| Compound | Case | Method | Remark | Isotropic ¹¹B hyperfine coupling constant [MHz] | ¹¹B anisotropic hyperfine constant b (A∥ = a + 2b) [MHz] |
|---|---|---|---|---|---|
| c-BN | H_{i}-H_{i} pair, charge +1, spin 1/2, about C3v symmetry, nucleus: B with 4 N at 1.51 to 1.61 Å and 1 H at 1.57 Å, 1.57 Å from the atom with the most spin, mean of 3 alike | r2SCAN on HSE06 geometries | this charge is never the stable one; in a test radical the isotropic part was over 25% off the all-electron value | 27.9 | 0.97 |